Computed values

TiNbC2 (110) (P4/mmm), 11.0 Å film by r2SCAN → work function Φ 3.7 eV
CoAl5 (001) (P2/m), 19.4 Å film by PBE → work function Φ 4.1 eV
trigonal FeGa2S4, freestanding sheet, 1 layer by rev-vdW-DF2 → work function Φ 4.5 eV
W4Mo3 (001) (I4/mmm), 11.0 Å film by PBEsol → work function Φ 4.2 eV
Cs5Sr2BiSb2 (100) (I4mm), 9.0 Å film by PBE (remark: doubtful: the cell's symmetry or starting geometry may have kept it from a lower structure) → work function Φ 2.1 eV
WAl5 (10-10) (P6_322), 8.5 Å film by r2SCAN → work function Φ 4.2 eV
TiSSe (P3m1), freestanding sheet, 1 layer by LDA (remark: doubtful) → work function Φ 5.6 eV
IrSi, (100)-cut slab, about 8 Å thick, with Al for the outermost Si by optB86b-vdW → work function Φ 4.7 eV